First-principles data

| crystal | symmetry | case | method | remark | substitution energy [eV] |
|---|---|---|---|---|---|
| MgCdHgS3 | P3m1, #156 | In_Hg, site fraction 1/4 | DFT (r2SCAN) | - | -0.4 |
| SrIn2P2 | P63/mmc, #194 | Ba_Sr, site fraction 1/6 | PBE+D3(BJ) | doubtful: it includes the strain energy of another functional's geometry | 0.1 |
| MgNi2Ga | Fm-3m, #225 | In_Mg, site fraction 1/8 | SevenNet-l3i5 (machine-learned potential) | - | 0.5 |
| SrCd | Pm-3m | K substituting for Sr, 1 in 16 | optB88-vdW | doubtful: it includes the strain energy of another functional's geometry | 0.8 |
| Ba4Nb2O9 | P63/m, #176 | K_Ba (site 3 of 3), site fraction 1/8 | DFT-PBE | doubtful: it includes the strain energy of another functional's geometry | 4.1 |
| InSb3Se2Te4 | P1, #1 | S_Se (next to 1 In and 2 Sb), site fraction 1/6 | r2SCAN+D3(BJ) | doubtful: it includes the strain energy of another functional's geometry | 0.0 |
| Ca3AsCl3 | Pm-3m, #221 | S_Cl, site fraction 1/12 | SCAN | doubtful: it includes the strain energy of another functional's geometry | 2.3 |
| Ag5CuSn2 | Pm, #6 | Au_Ag (site 1 of 5), site fraction 1/20 | DFT-PBE | doubtful: it includes the strain energy of another functional's geometry | -0.2 |
| SnTiS4 | P-3m1 | V substituting for Ti, 1 in 4 | PBE+D3(BJ) | - | 1.8 |
| tetragonal WSi2 | I4/mmm | As substituting for Si, 1 in 18 | DFT (LDA) | - | 1.3 |
| SrAl2Si2 | P-3m1 | Zn substituting for Al, 1 in 12 | DFT-PBE | - | 0.4 |
| Hf5C2N3 | C2/m, #12 | B_C, site fraction 1/6 | DFT (r2SCAN) | - | 1.1 |
| CuGaI4 | I-4, #82 | Zn_Cu, site fraction 1/5 | PET-OMat-S (machine-learned potential) | doubtful: it relaxed to a cell whose proportions differ from the given one's by over 8% | -0.2 |
| LuScO3 | P3m1 | Ti substituting for Sc, 1 in 6 | MACE-MPA-0 (machine-learned potential) | - | 1.6 |
| tetragonal LaC2 | I4/mmm | B substituting for C, 1 in 16 | SevenNet-0 (machine-learned potential) | - | 0.5 |
| IrO2 | P42/mnm | F substituting for O, 1 in 16 | DFT-PBE | - | 0.3 |